Computed values

formula	symmetry	system	method	remark	A_iso(²⁹Si) [MHz]	²⁹Si anisotropic hyperfine parameter b (with A∥ = a + 2b) [MHz]
diamond cubic Si	Fd-3m	Au on Si's site next to B on Si's site, charge +1, spin 1/2, about C3v symmetry, nucleus: Si with 4 Si at 2.35 to 2.38 Å, 7.92 Å from the atom with the most spin, mean of 3 alike	DD-PBE0 on HSE06 geometries	sensitive to the k-mesh; rough, as it's sensitive to the k-mesh; the isotropic part lacks core polarization	-3.15	-1.27
4H-SiC	P6_3mc	nitrogen-vacancy pair (N_C–V_Si), 4H polytype, charge -1, spin 1, on the hexagonal site of C and the quasi-cubic site of Si, about Cs symmetry, nucleus: Si with 4 C at 1.82 to 1.92 Å, 3.67 Å from the atom with the most spin	HSE06 hybrid DFT	the isotropic part lacks core polarization	11.5	0.12
beta-Si3N4	P6_3/m	silicon self-interstitial (Si_i), charge +1, spin 1/2, about S6 symmetry, nucleus: Si with 6 N at 2.51 to 2.53 Å and 6 Si at 2.84 to 2.85 Å, part of the defect and with the most spin	HSE06 hybrid DFT	the isotropic part lacks core polarization	142	-96.7